Within HSE06, one N atom replacing one O atom in a-InGaZnO₄ at a reduced density of 5.53 g/cm³ (mean of the values at the individual sites) (remark: a learned potential made the glass; not checked against measurements, and a related check on crystals missed; a single hole may be bound too weakly) is found to have an effective correlation energy U of -0.05 eV. the reaction MoCp2Cl2* → MoCpCl2* + (Cp)* on Mo(110) was studied in harmonic transition-state theory on r²SCAN+rVV10//rev-vdW-DF2 (remark: the same calculation in rev-vdW-DF2 missed its lab check on barriers; the path may rise further; it probably has a faster way to split; only an estimate, as no saddle converged; further bonds break past the saddle), where its 200 °C forward rate constant, log10(k/s⁻¹) equals 11.5, its 300 °C forward rate constant, log10(k/s⁻¹) equals 11.8, its 400 °C forward rate constant, log10(k/s⁻¹) equals 11.9, its log10 kb (s⁻¹ per site, unit coverages) at 300 °C equals -15.9 and its reactive sticking coefficient at 300 °C (log10) equals 0.0. Within r2SCAN, wurtzite AlN co-doped with Be (4.17% of cation sites) and Zr (4.17% of cation sites) (unstressed, disorder represented by a single Al₄₄Be₂Zr₂N₄₈ quasirandom cell) (remark: not checked against measurements) is found to have a unit-cell dimension a of 3.121 Å and a unit-cell parameter c of 4.976 Å. Within RPBE on r²SCAN geometries, In diffusion via vacancies in Al2 Cu1 in I4/mcm (substitutional on the Al site, paired with V_Al) (remark: not checked against measurements) is found to have a vacancy–solute binding energy, positive for attraction of 0.37 eV. Within PBE0-D3(BJ), gaseous Pt(tfac)2 (tfac: trifluoroacetylacetonato) is found to have a total dipole moment of 0.15 D, an energy of the highest occupied molecular orbital of -6.77 eV, a theoretical ΔE_HOMO-LUMO of 4.45 eV, a ZPE correction to the electronic energy of 478.9 kJ mol⁻¹, a S°(298 K) of 632 J/(mol K) and a strongest IR band position (harmonic) of 1653 cm⁻¹. Within DD-r²SCAN, the C–H complex (C_{Si}–Hᵢ) in beta-Si₃N₄ (net spin moment: 0 μB for charge -1, 1 μB for charge -2) (remark: it has rearranged away from the named sites; one charge is never the lowest (negative U); such values missed their lab check) is found to have a vertical absorption energy for exciting an electron from the defect at charge -2 to the conduction band of 3.78 eV and a vertical photoluminescence energy for hole capture at charge -2 of 3.17 eV. the gas-phase dissociation AsCl2(NHtBu)⁻ → AsCl2 + NHtBu⁻ was studied in ωB97M-V//ωB97X-D3(BJ) (remark: not checked against measurements), where its reaction energy for dissociation at 0 K equals 3.44 eV. Within ωB97X-D3(BJ), gaseous In(NH2)2⁻ (singlet, anion of: diamidoindium) is found to have a zero point energy (ZPE) of 1.285 eV, a lowest vibrational frequency in the harmonic approximation of 152 cm⁻¹ and a highest vibrational frequency in the harmonic approximation of 3598 cm⁻¹. a freestanding (110)-oriented film of rocksalt GaN (Fm-3m, 7 cation layers thick) (without adsorbed species) was studied in r²SCAN+rVV10 (remark: not checked against measurements; it may have no barrier to the lower form; only metastable), where its surface stress σs parallel to the 2.98 Å side of the cell (+ tensile, − compressive) equals -5.00 N/m, its surface stress τ transverse to the 2.98 Å unit-cell edge (τ > 0 tensile) equals 7.75 N/m and its magnitude of the surface stress fxy (x along the 2.98 Å cell edge) equals 0.03 N/m. A substitutional Sn impurity at the In site in CuAu-I ordered InGaAs₂ in P-4m2 (ordered alloy, ground-state structure in each charge state) was studied in HSE06 (remark: not checked against measurements), where its lowest principal value of the force dipole tensor at defect charge q = +1, Fermi level at the top of the valence band (positive when it dilates the crystal) equals -1.3 eV, its intermediate principal value of the elastic dipole tensor (positive = expansive) for charge state +1, Fermi level at the VBM equals 2.0 eV and its most positive principal value of the elastic dipole tensor for charge state +1, Fermi level pinned at the VBM (positive for an expansive defect) equals 2.0 eV. Within binary-encounter-Bethe (BEB) theory on Hartree-Fock orbitals with an ωB97M-V threshold, gaseous TiCl3(NH3) (name: amminetrichlorotitanium) (remark: not checked against measurements; its ionization threshold is unsure; Hartree-Fock's electronic state may differ from DFT's) is found to have a peak electron-impact total ionization cross section (TICS) of 15.4 Å² and a peak position of the electron-impact ionization cross section of 72 eV. Within r²SCAN+rVV10, amorphous HfO₂ with 6.7 × 10¹⁴ OH cm⁻² originally, after conversion of 1.7 × 10¹⁴ cm⁻² of them to F (cell area 1.20 nm²) (remark: one patch of a glass that a learned potential made) is found to have an avg. Bader partial charge, added F on 1 Hf of -0.75 e and a ⟨d(F–Hf)⟩ for added F bonded to 1 Hf of 1.952 Å. Ge in place of one N atom in the top plane of the N-terminated ε-TaN(10-11) surface (Ge relaxes off the site) was studied in BEEF-vdW on rescaled rev-vdW-DF2 geometries (remark: the same calculation in rev-vdW-DF2 missed its lab check on pure metals; metastable, as the impurity lies lower away from the site), where its substitution energy (Ge taken from solid Ge, N returned to gaseous NH3 minus 3/2 H2) equals 1.29 eV and its segregation energy relative to the equivalent site 4.8 Å below the surface (negative if this site is favored) equals -4.90 eV. Within PBE0-D3(BJ)//ωB97X-D3(BJ), the gas-phase ion-pair formation e⁻ + AlMe2(iBu) → AlMe(iBu)⁺ + CH3⁻ + e⁻ (remark: not checked against measurements) is found to have a thermochemical threshold at 0 K of 9.25 eV. Within PBEsol ΔSCF on r²SCAN+rVV10 geometries, an O atom (in C4H10AlO4; bonded to 2 O) of the adsorbed product of the step O-AlMe(OiPr)* + O3 → O-Al(OiPr)(OOOMe)* (earlier: AlMe2(OiPr) monomer binds at O-H and loses Me as CH4) on α-cristobalite SiO2(101) with 4.9 single silanols per nm² (coverage 0.61 per nm²) (remark: its lab check passed, but had no case like this; the product may have lower forms; less sure, as electrons probably drifted into a level that the hole pulls down) is found to have an O 1s binding energy (referenced to the vacuum level of the adsorbate-free surface, calibrated to one measured line) of 540.72 eV and an O 1s core-level shift with respect to the substrate line of 2.78 eV. Hf(NMe2)4 adsorbed on Ru(0001), with a quarter layer of O in hcp hollows (2×2) (intact molecule, surface coverage 0.99 nm^-2) was studied in r²SCAN+rVV10, where its total Bader charge summed over the adsorbate atoms, net of nuclear charge equals 0.32 e and its work function change upon adsorption equals -1.36 eV. Within r²SCAN + SOC + Boltzmann transport with a constant relaxation time, Ba1 Mo3 Se3 in P6₃/m (at the r2SCAN equilibrium geometry) (remark: the same calculation in r2SCAN missed its lab check on Hall coefficients for a constant mean free path; the mean Hall coefficient's sign depends on the scattering that is assumed; may not be converged; so anisotropic that a polycrystal's value can lie far from the mean) is found to have a low-field ordinary Hall constant at 295 K for a field applied along the a direction (positive if hole-like) of -3.03 ×10⁻¹⁰ m³/C, an ordinary Hall coefficient R0 in the low-field limit (T = 295 K, H ∥ c, negative for electrons) of 51.4 ×10⁻¹⁰ m³/C and an ordinary Hall effect (OHE) coefficient averaged over orientations at 295 K (weak field, negative for electrons) of 15.1 ×10⁻¹⁰ m³/C. a Si_3≡C• defect near the interface of SiO₂ on the polar faces of 4H-SiC (0.8 Å into the 4H-SiC from interface 2, the C face, (000-1), of 4H-SiC against SiO2, total charge 0, reaction: C• + H2 → C-H + H) was studied in HSE06 (remark: one path at one site in one model; this method missed its lab check), where its initial-state energy relative to the isolated neutral dangling bond and gas-phase H₂ equals 0.05 eV, its transition-state energy relative to the isolated neutral dangling bond and gas-phase H₂ equals 0.70 eV, its final-state energy relative to the isolated neutral dangling bond and gas-phase H₂ equals 0.15 eV and its reaction energy for infinitely separated reactants and products equals 0.10 eV. a single H-for-Si substitution 0.3 Å under the mixed Ni–Si termination of NiSi(111) (axes b < a < c, H sits at the side of the vacancy, whose formation is included) was studied in r²SCAN+rVV10 on rescaled rev-vdW-DF2 geometries (remark: the same calculation in rev-vdW-DF2 missed its lab check on pure metals), where its substitution energy (H taken from gaseous ½ H2, Si returned to solid Si) equals 0.94 eV and its segregation energy relative to the equivalent site 4.9 Å below the surface (negative if this site is favored) equals -0.68 eV. Within r2SCAN, As on Ge's site in rutile GeO2 in P42/mnm (charge +1, atom: Ge with 6 O at 1.87 to 1.91 Å, 2.9 Å from the defect) is found to have a ground-state Bader charge of Ge of 2.58 e and a shift in the QTAIM atomic charge of Ge from its value in the defect-free crystal of 0.00 e. The reaction GeH4(g) → GeH3* + H* (dissociative adsorption) at neighbouring atoms of two dimers in one row (bare Si and bare Si) on clean Si(001)-2×1 (2.36 nm² cell) was studied in r²SCAN+rVV10 (remark: this method missed its lab check on barriers), where its activation energy from the adsorbed state equals 0.33 eV and its ETS relative to separated reactants equals -0.12 eV. An In atom (bonded to 5 O; 3.82 Å from the defect) at interstitial H (charge -1; as H on metal; nearest metals Ga at 1.7 Å, In at 1.7 Å, Ga at 2.6 Å, In at 2.9 Å and In at 3.4 Å) in a-InGaO (In:Ga = 3:1) was studied in r2SCAN (remark: such values missed their lab check, which had only other elements; a learned potential made the glass; usually not the lowest form at this charge; includes a lasting rearrangement of the glass), where its C_Q(¹¹⁵In) equals 326 MHz and its EFG asymmetry parameter η equals 0.13. Brittle cleavage along a (111) sheet of Cu solutes occupying Al lattice sites in Al in Fm-3m (1 Cu per 4 primitive in-plane unit cells (planar density 3.63 × 10¹⁴ cm⁻²), electrically neutral cell, fracture plane between layers initially 2.30 Å apart) was studied in PBEsol on rescaled r²SCAN geometries (remark: the same calculation in r2SCAN missed its lab check), where its change in relaxed cleavage energy per copper atom (energy of segregation from the crystal to the cleaved surface, negative means embrittlement) equals 0.08 eV and its change in relaxed work of separation ΔW_sep/W_sep,0 relative to the pure crystal equals 2.4 %. Within r²SCAN+rVV10, bis(N,N'-diisopropylacetamidinato)iron adsorbed on hydroxylated α-Al2O3(0001), with 15.3 bridging OH per nm² (intact molecule, surface coverage 0.73 nm^-2) is found to have a total Bader charge summed over the adsorbate atoms, net of nuclear charge of 0.02 e, a shift in the local vacuum level above the surface upon adsorption of -0.19 eV and an absolute net spin population of the adsorbate from Hirshfeld analysis of 3.96 Bohr magnetons. the gas-phase reaction Si(CH3)2(N(CH3)2)2 + Si(CH3)(OSiH3)3 → Si(CH3)3(N(CH3)2) + Si(OSiH3)3(N(CH3)2) (second reactant: a molecular model of a methyl; surface modeled: a low-k organosilicate) was studied in transition-state theory with Eckart tunneling on r²SCAN-D4//ωB97X-D3(BJ) (remark: not checked against measurements), where its decadic logarithm of the reaction rate constant in cm³ per molecule per second at 100 °C in the high-pressure limit equals -52.0, its decadic logarithm of the reaction rate constant in cm³ per molecule per second at 200 °C in the high-pressure limit equals -44.9, its decadic logarithm of the reaction rate constant in cm³ per molecule per second at 300 °C in the high-pressure limit equals -40.3 and its decadic logarithm of the reaction rate constant in cm³ per molecule per second at 400 °C in the high-pressure limit equals -37.0. BaSnO₃ in its perovskite form (monodomain epitaxial (111) film, misfit strain -2%, C2/c symmetry, a ≤ b ≤ c in pseudocubic notation, at 0 K and constant strain) was studied in PBEsol (remark: not checked against measurements; its symmetry isn't settled), where its smallest principal static dielectric constant εs,min equals 18.1, its median eigenvalue of the static permittivity tensor εs equals 18.8 and its maximum static dielectric eigenvalue ε_max equals 20.5. Within r²SCAN on r²SCAN+rVV10 geometries, the reaction Si-CH3 + H2 → Si-H + CH4 of one molecule with one Si-CH3 bond in hydrogenated amorphous silicon carbonitride (SiCN:H) with 39% H (modelled as Si36N22C28H54) (at one 1.85 Å bond picked for a low product, with the attacked Si bonded to 2 N and 2 C, and the leaving C to 3 H and 1 Si at angles of 108°, 110° and 114° to the bond) (remark: the same calculation in r2SCAN+rVV10 missed its lab check on reaction energies; the glass is a bond-switching model) is found to have a reaction energy ΔE (from the isolated molecule and bare glass, byproduct released as gas, negative if favorable) of -0.83 eV. Within PBE0-D3(BJ), gaseous SnCl4(OMe2) is found to have a r_min(Sn–Cl), centre to ligand of 2.308 Å, a d_max(Sn-Cl), center to ligand of 2.327 Å, a Sn-O internuclear separation (center-ligand) of 2.486 Å, an IAO partial charge of the central Sn atom of 1.30 e and a central-atom Sn charge from Bader charge analysis of 2.13 e. Within r2SCAN, a free-standing 1.84 nm thick (111) film of CoSi2 in Fm-3m (18 atomic layers, both faces Si-terminated and cut 0.77 Å above the next Co layer, with 8.2 O atoms/nm² adsorbed in an ordered layer on the top face, 300 K, current along [10-1], by projection on atomic spheres) is found to have a G_ads/G_total (ballistic, adsorbed O) of 2.7 %, a G_layer/G_total (ballistic, layer 1 from the top, Si) of 1.6 %, a G_layer/G_total (ballistic, layer 2 from the top, Co) of 12.6 %, a G_layer/G_total (ballistic, layer 3 from the top, Si) of 1.8 %, a G_layer/G_total (ballistic, layer 4 from the top, Si) of 1.4 % and a G_layer/G_total (ballistic, layer 5 from the top, Co) of 10.9 %. An O atom (bonded to 1 In and 3 Zn; 3.42 Å from the defect) at interstitial H (charge +1; as a hydroxyl; nearest metals Zn at 2.4 Å, Zn at 2.4 Å, Zn at 2.6 Å, Zn at 2.7 Å and Zn at 2.7 Å) in a-InZnO (In:Zn = 1:5) was studied in r2SCAN (remark: not checked against measurements; a learned potential made the glass; without the cell's charged background, about 0.2 eV higher per unit of positive charge; with the core hole its sign may differ), where its ΔEB(O 1s, initial state) with respect to the pristine-film O average equals -0.35 eV and its initial-state ΔBE(O 1s) vs. the same atom without the defect equals 0.04 eV. wurtzite Al₀.₇₅Sc₀.₂₅N alloyed with La at 4.17% of the cation sites (fully relaxed, single Al₃₄Sc₁₂La₂N₄₈ SQS, single domain) was studied in PBEsol (remark: not checked against measurements), where its piezoelectric stress constant e33 equals 2.19 C/m², its piezoelectric stress constant e31 equals -0.71 C/m², its piezoelectric stress constant e15 equals -0.38 C/m² and its substrate-clamped piezoelectric coefficient (e31,f) equals -1.89 C/m². Within r²SCAN-D4//ωB97X-D3(BJ), H⁻ formation from gaseous GeHF₃ by electron-induced ion-pair dissociation, leaving GeF₃⁺ (remark: not checked against measurements) is found to have a thermochemical threshold at 0 K of 12.98 eV.